{"formula": "(0001)-oriented α-quartz (SiO2) with 9.7 × 10¹⁴ geminal surface hydroxyls per cm²", "case": "etch step (*O)Si(OH)3 + H3PO4(g) → *OH + Si(OH)3(OPO(OH)2)(g) (H3PO4 breaking the last Si-O back bond; once the site has reacted with 1 H2O), simulation cell of 1.44 nm²", "xc": "HSE06-D3(BJ)//r2SCAN+rVV10", "vacuum-referenced energy of the slab's lowest unoccupied state after reaction and desorption of any volatile product [eV]": -1.65}
{"formula": "hydrogen-passivated Si(100)-2×1 surface with one hydrogen atom on each dimer atom", "case": "etch step (*Si)2(*SiH)SiF + HF(g) + H2O(g) → (*Si)2SiF2 + *SiH2 + H2O(g) (HF breaking the Si-Si dimer bond, with H2O as the proton's relay; biaxially strained by -2%), simulation cell of 1.14 nm²", "xc": "HSE06-D3(BJ)//r2SCAN+rVV10", "remark": "its k-points omit Γ, so the gap may be too wide", "vacuum-referenced energy of the slab's lowest unoccupied state after reaction and desorption of any volatile product [eV]": -3.44}
{"formula": "hydrogen-passivated Ge(100)-2×1 surface with one hydrogen atom on each dimer atom", "case": "etch step (*Ge)2(*GeH)GeH + HF(g) + NH3(g) → (*Ge)2(*GeH)GeF + H2(g) + NH3(g) (HF replacing H, with NH3 as the proton's relay), simulation cell of 1.28 nm²", "xc": "r2SCAN+rVV10", "remark": "its k-points omit Γ, so the gap may be too wide", "vacuum-referenced energy of the slab's lowest unoccupied state after reaction and desorption of any volatile product [eV]": -3.83}